Calculated properties

r²SCANh predicts that rhombohedral PbNb2O6 (R3m) has a calculated bandgap energy of 3.93 eV.
DFT-HSE06 predicts that BaRu₂H₆ (Fd3̄m, cubic) has a calculated bandgap energy of 1.88 eV.
DFT-r2SCAN predicts that indium(I) chloride (P4̄3m, cubic) has a calculated bandgap energy of 2.05 eV.
DFT-HSE06 gives Ca3N2 (R-3c) a calculated bandgap energy of 1.72 eV. In the lab, Ca3N2 (α, anti-bixbyite, Ia-3) shows a band gap of 1.55 eV.
DFT-HSE06 gives LiYCd₂Te₄ (P3m1, trigonal) a calculated bandgap energy of 1.25 eV.
DFT-HSE06 predicts that ZnSb₂ (P4₃2₁2, tetragonal) has a calculated bandgap energy of 0.65 eV.
vdW-DF-cx gives Sc₄Te₃I₂ (P3̄m1, trigonal) a calculated bandgap energy of 0.00 eV.
r²SCAN+U predicts that CoFeAu2O4 (P2/m) has a calculated bandgap energy of 0.47 eV.
DFT-HSE06 gives K₂HgZn₂GeTe₆ (C2/c, monoclinic) a calculated bandgap energy of 0.95 eV.
vdW-DF3-opt2 predicts that Ba3Pt4Al2 (P-62m) has a calculated bandgap energy of 0.00 eV.
DFT-HSE06 gives CeHf₇O₁₆ (P1, triclinic) a calculated bandgap energy of 3.85 eV.
DFT-HSE06 gives CsLaTe₂ (R3̄m, rhombohedral) a calculated bandgap energy of 2.21 eV.
r²SCANh predicts that BaTaNbO₆ (P1̄, triclinic) has a calculated bandgap energy of 5.13 eV.
DFT-HSE06 predicts that Rb₃CuO₂F₂ (Immm, orthorhombic) has a calculated bandgap energy of 3.12 eV.
DFT-HSE06 predicts that Be2GeTe3 (R3m) has a calculated bandgap energy of 1.10 eV.
DFT-r2SCAN gives CsSnAs (P6₃mc, hexagonal) a calculated bandgap energy of 0.51 eV.
DFT-HSE06 gives rutile (titanium dioxide) a calculated bandgap energy of 3.39 eV. Measurements on it find a band gap of 2.9 eV (rutile, indirect).
DFT-HSE06 gives SnS2 (Fd-3m) a calculated bandgap energy of 2.07 eV. In experiments on SnS2 (2H), the band gap is 2.18 eV.
DFT-HSE06 predicts that K6Mg3As4S12 (P-43m) has a calculated bandgap energy of 2.64 eV.
r²SCAN+rVV10 gives K6Na2LiSb3Se6S6 (Fmm2) a calculated bandgap energy of 1.94 eV.
DFT-HSE06 predicts that Ba4PtBi2 (I-42d) has a calculated bandgap energy of 0.65 eV.
DFT-r2SCAN predicts that LuMgHf₂N₄ (Imma, orthorhombic) has a calculated bandgap energy of 0.00 eV.
r²SCANh gives cadmium metatantalate (Pmn2₁, orthorhombic) a calculated bandgap energy of 4.14 eV.
DFT-HSE06 predicts that IrBeB (Pnma) has a calculated bandgap energy of 0.00 eV.